{"formula": "rock-salt tin monophosphide", "case": "(001) face, 22.4 Å film", "xc": "PBE", "electronic DOS in a window of about ±0.2 eV centered on the Fermi energy [states/eV per atom]": 0.406}
{"formula": "Ti₄CN₃", "sg": "No. 123", "case": "neutral nitrogen antisite on the carbon site, 32-atom cell", "xc": "PBE", "electronic DOS in a window of about ±0.4 eV centered on the Fermi energy [states/eV per atom]": 0.375}